Simulation summary

Calculations on MoCrS2Se2 (P3m1) with MACE-MPA-0+D3(BJ) (machine-learned potential) yield an elastic stiffness c44 of 1.68 GPa and a polycrystalline Poisson's ratio ν (Hill average) of 0.322.
With MACE-MPA-0 (machine-learned potential), we obtain for intermetallic MnCoNi (P3m1) an elastic stiffness c44 of 75.25 GPa, a polycrystalline Poisson's ratio ν (Hill average) of 0.270, a longitudinal sound velocity vl (polycrystalline) of 5.460 km s⁻¹, a transverse wave speed cT in a polycrystalline solid of 3.064 km s⁻¹ and a Debye temperature derived from elastic moduli of 457.2 K.
Calculations on intermetallic Mn2CoNi (P4/mmm) with MACE-MPA-0 (machine-learned potential) yield an elastic stiffness c44 of 127.4 GPa, a polycrystalline Poisson's ratio ν (Hill average) of 0.281, a longitudinal sound velocity vl (polycrystalline) of 5.940 km s⁻¹, a transverse wave speed cT in a polycrystalline solid of 3.280 km s⁻¹ and a Debye temperature derived from elastic moduli of 471.7 K.
Calculations on intermetallic CoAgCuPd (P3m1) with MACE-MPA-0 (machine-learned potential) yield an elastic stiffness c44 of 27.92 GPa, a maximum phonon frequency at Γ (simulation cell) of 268.0 1/cm, a polycrystalline Poisson's ratio ν (Hill average) of 0.355, a longitudinal sound velocity vl (polycrystalline) of 4.115 km s⁻¹, a transverse wave speed cT in a polycrystalline solid of 1.952 km s⁻¹ and a Debye temperature derived from elastic moduli of 260.0 K.
With MACE-MPA-0 (machine-learned potential), we obtain for hafnium cobalt nickel silicide (HfCoNiSi2) (I-4m2) an elastic stiffness c44 of 97.73 GPa.
With PBEsol, we obtain for intermetallic AuAgIn (F-43m) an elastic stiffness c44 of 1.24 GPa, a polycrystalline Poisson's ratio ν (Hill average) of 0.494 and a longitudinal sound velocity vl (polycrystalline) of 2.903 km s⁻¹.
With PBE, we obtain for tantalum niobium telluride (TaNbTe8) (P422) (remark: doubtful) an elastic stiffness c44 of 12.90 GPa, a polycrystalline Poisson's ratio ν (Hill average) of 0.251, a longitudinal sound velocity vl (polycrystalline) of 2.884 km s⁻¹, a transverse wave speed cT in a polycrystalline solid of 1.664 km s⁻¹ and a Debye temperature derived from elastic moduli of 175.9 K.
With PET-OMat-S (machine-learned potential), we obtain for lithium zinc silicide (Li2ZnSi3) (P3m1) an elastic stiffness c44 of 43.73 GPa.
Calculations on Sn2Ge3Si3 (P3m1) with PBEsol (remark: doubtful) yield an elastic stiffness c44 of 32.49 GPa, a polycrystalline Poisson's ratio ν (Hill average) of 0.273 and a HV (empirical estimate) of 5.281 GPa.
With PET-OMat-S (machine-learned potential), we obtain for ZrGe2Si3N8 (R-3m) an elastic stiffness c44 of 155.5 GPa, a maximum phonon frequency at Γ (simulation cell) of 854.1 1/cm, an enthalpy of mixing ΔH_mix from the R-3m end members Ge3Si3N8 and Zr3Si3N8 of 77.89 meV atom⁻¹, a polycrystalline Poisson's ratio ν (Hill average) of 0.196, a longitudinal sound velocity vl (polycrystalline) of 9.127 km s⁻¹ and a transverse wave speed cT in a polycrystalline solid of 5.612 km s⁻¹.
Calculations on Hf2Ge3SiN8 (R-3m) with SevenNet-l3i5 (machine-learned potential) yield an elastic stiffness c44 of 55.74 GPa, a maximum phonon frequency at Γ (simulation cell) of 834.5 1/cm, a polycrystalline Poisson's ratio ν (Hill average) of 0.361, a longitudinal sound velocity vl (polycrystalline) of 6.408 km s⁻¹, a transverse wave speed cT in a polycrystalline solid of 2.985 km s⁻¹ and a Debye temperature derived from elastic moduli of 447.9 K.
Calculations on HfTiCo2Sb2 (R3m) with MACE-MPA-0 (machine-learned potential) yield an elastic stiffness c44 of 80.89 GPa and a polycrystalline Poisson's ratio ν (Hill average) of 0.306.
Calculations on LiCo3Fe3Si4 (R3m) with PET-OMat-S (machine-learned potential) yield an elastic stiffness c44 of 65.05 GPa, a maximum phonon frequency at Γ (simulation cell) of 532.3 1/cm, a polycrystalline Poisson's ratio ν (Hill average) of 0.298, a longitudinal sound velocity vl (polycrystalline) of 6.889 km s⁻¹, a transverse wave speed cT in a polycrystalline solid of 3.695 km s⁻¹ and a Debye temperature derived from elastic moduli of 543.3 K.
Calculations on intermetallic PdNi2 (P-3m1) with EAM (force field) yield an elastic stiffness c44 of 47.06 GPa, a polycrystalline Poisson's ratio ν (Hill average) of 0.336, a longitudinal sound velocity vl (polycrystalline) of 4.662 km s⁻¹, a transverse wave speed cT in a polycrystalline solid of 2.320 km s⁻¹ and a Debye temperature derived from elastic moduli of 334.1 K.
Calculations on WGeSi (I4mm) with PET-OMAD-S (machine-learned potential) yield an elastic stiffness c44 of 151.8 GPa.
With EAM (force field), we obtain for intermetallic Fe4Ni (I4/m) an elastic stiffness c44 of 176.4 GPa, a polycrystalline Poisson's ratio ν (Hill average) of 0.324, a longitudinal sound velocity vl (polycrystalline) of 6.304 km s⁻¹, a transverse wave speed cT in a polycrystalline solid of 3.220 km s⁻¹ and a Debye temperature derived from elastic moduli of 476.6 K.
With PBE, we obtain for SnSiC2 (R3m) an elastic stiffness c44 of 97.99 GPa.
Calculations on trigonal lithium niobate with PBEsol yield an elastic stiffness c44 of 58.64 GPa, a polycrystalline Poisson's ratio ν (Hill average) of 0.260, a longitudinal sound velocity vl (polycrystalline) of 6.559 km s⁻¹, a transverse wave speed cT in a polycrystalline solid of 3.736 km s⁻¹ and a Debye temperature derived from elastic moduli of 564.3 K. In the lab, it shows a C44 of 60 GPa (single crystal), a Poisson's ratio of 0.25, a longitudinal speed of sound of 7.4 km/s, a transverse speed of sound of 3.777 km/s (trigonal, single crystal, 293 K, Hill average of single-crystal constants, adiabatic, resonance) and a Debye temperature of 503 K.
With PBE+D3(BJ), we obtain for TaNbSe2Te2 (P-6m2) an elastic stiffness c44 of 10.70 GPa and a polycrystalline Poisson's ratio ν (Hill average) of 0.324.
Calculations on Hf5CN4 (R-3m) with PET-OMAD-S (machine-learned potential) yield an elastic stiffness c44 of 198.1 GPa and a polycrystalline Poisson's ratio ν (Hill average) of 0.239.
With PBEsol, we obtain for Al2NP (P3m1) (remark: doubtful) an elastic stiffness c44 of 48.47 GPa, a polycrystalline Poisson's ratio ν (Hill average) of 0.299 and a HV (empirical estimate) of 8.211 GPa.